First-principles data

Task: estimate the B2GP-PLYP-D3(BJ)//ωB97X-D3(BJ) result for the CClI⁺ + I + 2e⁻ channel in electron ionization of gaseous CClI2 (remark: not checked against measurements).
Answer: thermodynamic threshold (T = 0 K) 10.31 eV

Q: What does r²SCAN-D4//ωB97X-D3(BJ) give for the NCl2⁺ + Br + 2e⁻ channel in electron ionization of gaseous NCl2Br (remark: not checked against measurements)?
A: The thermodynamic threshold (T = 0 K) is 10.96 eV.

Task: estimate the B2GP-PLYP-D3(BJ)//ωB97X-D3(BJ) result for the gas-phase dissociative electron attachment e⁻ + Mg(iPr)Cl → Mg(iPr)⁻ + Cl (remark: not checked against measurements).
Answer: thermodynamic threshold (T = 0 K) 3.95 eV

Task: estimate the ωB97M-V//ωB97X-D3(BJ) result for the gas-phase dissociative ionization e⁻ + Rh(NMe2)2 → Rh(NMe2)⁺ + NMe2 + 2 e⁻ (remark: not checked against measurements; a ground state's spin is unsure).
Answer: thermodynamic threshold (T = 0 K) 9.24 eV